Calculations on the reaction O-H* + AlMe2(OiPr) → O-AlMe(OiPr)* + CH4 (AlMe2(OiPr) = isopropoxodimethylaluminium) at a full inhibitor layer of (dimethylamino)trimethylsilane (bound by SiMe3(NMe2) + H* → SiC3H9* + C2H7N; 2.7 per nm²) on a-Al2O3 (7.2 OH/nm²) (at a gas pressure of 10 Pa, in a 1.11 nm² simulation cell) with transition-state theory on r2SCAN+rVV10 (remark: not checked against measurements; one patch of a glass that a learned potential made; the slab has a lower form; with estimated vibrations) yield a log10 of the frequency factor for reaction of the adsorbed molecule in s⁻¹ at 250 °C of 11.7 and a log10 of the first-order rate constant for reaction of the adsorbed species, in s⁻¹, at 250 °C of -0.3.
With transition-state theory on r2SCAN+rVV10, we obtain for the reaction Cl* + Si3H8 → SiH3* + SiH2(SiH3)Cl on Si(100)-(2×1) with Cl-Si-Si-Cl surface dimers (one Cl per dimer atom) (at a gas pressure of 10 Pa, in a 1.18 nm² simulation cell) (remark: this method missed its lab check on sticking probabilities; a higher saddle may lie on the way; a lower path may exist; other bonds change too; the saddle covers only part of the step) a log10 of the frequency factor for reaction of the adsorbed molecule in s⁻¹ at 250 °C of 10.3 and a log10 of the first-order rate constant for reaction of the adsorbed species, in s⁻¹, at 250 °C of -5.5.
With transition-state theory on r2SCAN+rVV10, we obtain for the reaction CoCp(CO)2 → Co(C5H5)(CO)* + CO* (CoCp(CO)2 = dicarbonyl(cyclopentadienyl)cobalt) on clean Mo(110) (at a gas pressure of 10 Pa, in a 1.12 nm² simulation cell) (remark: this method missed its lab check on sticking probabilities; a structure isn't fully relaxed; the adsorbed molecule has a nearly broken bond) a log10 of the frequency factor for reaction of the adsorbed molecule in s⁻¹ at 250 °C of 13.7 and a log10 of the first-order rate constant for reaction of the adsorbed species, in s⁻¹, at 250 °C of 7.1.
Calculations on the reaction Ru(tmm)(CO)3 → C7H5O3Ru* + H* (by C-H scission; Ru(tmm)(CO)3 = tricarbonyl(trimethylenemethane)ruthenium) at a full inhibitor layer of aniline (bound by aniline → C6H6N* + ½ H2; 2.7 per nm²) on clean W(110) (at a gas pressure of 10 Pa, in a 1.48 nm² simulation cell) with transition-state theory on r2SCAN+rVV10 (remark: not checked against measurements; an unconfirmed saddle; with estimated vibrations) yield a log10 of the frequency factor for reaction of the adsorbed molecule in s⁻¹ at 250 °C of 10.3 and a log10 of the first-order rate constant for reaction of the adsorbed species, in s⁻¹, at 250 °C of -1.0.
With transition-state theory on r2SCAN+rVV10, we obtain for the reaction O-H* + acetone → O-(acetone·H)* on a-HfO2 (6.7 OH/nm²) (at a gas pressure of 10 Pa, in a 1.19 nm² simulation cell) (remark: this method missed its lab check on sticking probabilities; a lower path may exist; one patch of a glass that a learned potential made; with estimated vibrations) a log10 of the frequency factor for reaction of the adsorbed molecule in s⁻¹ at 250 °C of 11.2 and a log10 of the first-order rate constant for reaction of the adsorbed species, in s⁻¹, at 250 °C of 3.0.
With transition-state theory on r2SCAN+rVV10, we obtain for the reaction [C6H17N2Si]* + Ru(acac)2(CO)2 → [C6H17N2Si]Ru(acac)2(CO)* + CO (Ru(acac)2(CO)2 = bis(acetylacetonato)dicarbonylruthenium) at a full inhibitor layer of bis(dimethylamino)dimethylsilane (bound by SiMe2(NMe2)2 → SiC6H17N2* + ½ H2; 1.9 per nm²) on bare Ru(0001) (1.57 nm² cell, gas at 10 Pa) (remark: not checked against measurements; from a constrained structure, not a true saddle; with estimated vibrations) a log10 of the frequency factor for reaction of the adsorbed molecule in s⁻¹ at 250 °C of 11.4 and a log10 of the first-order rate constant for reaction of the adsorbed species, in s⁻¹, at 250 °C of -7.1.
With transition-state theory on r2SCAN+rVV10, we obtain for the reaction [C7H8N]* + Ru(EtCp)2 → EtCp* + [C7H8N]Ru(EtCp) (Ru(EtCp)2 = bis(ethylcyclopentadienyl)ruthenium) at a full inhibitor layer of p-toluidine (bound by toluidine → C7H8N* + ½ H2; 5.6 per nm²) on bare TiN(100) (1.78 nm² cell, gas at 10 Pa) (remark: not checked against measurements; a surface atom is drawn up, over an unknown barrier; an inhibitor lifts off the surface, over an unknown barrier; from a constrained structure, not a true saddle; its electronic state is in doubt; with estimated vibrations) a log10 of the frequency factor for reaction of the adsorbed molecule in s⁻¹ at 250 °C of 13.5 and a log10 of the first-order rate constant for reaction of the adsorbed species, in s⁻¹, at 250 °C of -69.0.
With transition-state theory on r2SCAN+rVV10, we obtain for the reaction O-H* + Hf(NMe2)4 → O-Hf(NMe2)3* + HNMe2 (Hf(NMe2)4 = tetrakis(dimethylamido)hafnium) at a full inhibitor layer of butanethiol (bound by BuSH + OH* → C4H9S* + H2O; 5.8 per nm²), less one molecule per cell, on (0001) facet of hexagonal La2O3 bearing 10.0 hydroxyl (OH) groups per square nanometer (at a gas pressure of 10 Pa, in a 1.20 nm² simulation cell) (remark: not checked against measurements; from a constrained structure, not a true saddle; the slab has a lower form; the surface has many forms, and lower ones may exist; with estimated vibrations) a log10 of the frequency factor for reaction of the adsorbed molecule in s⁻¹ at 250 °C of 7.2 and a log10 of the first-order rate constant for reaction of the adsorbed species, in s⁻¹, at 250 °C of -39.7.